{"compound": "SrTe(10-10)", "space_group": "P63/mmc, #194", "system": "slab thickness = 11.9 Å", "method": "DFT-HSE06", "surface energy [J/m2]": 0.46}